Simulation summary

W5Si3 (space group I4/mcm) was studied in SevenNet-l3i5 (machine-learned potential), where its volume equals 14.6 Å^3/atom.